{"compound": "full-Heusler Co₂MoSi", "method": "SevenNet-l3i5 (machine-learned potential)", "V/N [Å³ per atom]": 12.3}